Compound  Symmetry  Case  Method  Remark  Result
Zr$_2$CuP  Amm2  Pd$_{\mathrm{Cu}}$, substitution level 1/7  DFT (r2SCAN)  -  average DOS within approximately ±0.4 eV of the Fermi level 0.592 states/eV per atom
Ag2Ga2Te3Se  Fmm2  -  hybrid DFT (HSE06)  doubtful: it includes the strain energy of another functional's geometry  enthalpy of mixing ΔH$_{mix}$ from the P-4m2 end members AgGaTe$_2$ and AgGaSe$_2$ 8.936 meV/atom
(010) TaIr$_5$ surface  Cmmm  5.8 Å thick film  vdW-DF2  -  average DOS within approximately ±0.2 eV of the Fermi level 1.039 states/eV per atom
Ag$_2$Cr$_2$SnS$_6$  C2/m  -  hybrid DFT (HSE06)  -  maximum spin magnetic moment on a single atom 3.036 μ_B